With GLLB-SC, we obtain for trigonal ordered Sn<sub>0.2</sub>Si<sub>0.8</sub>C (space group P3m1) a CBM effective mass of 0.44 m₀.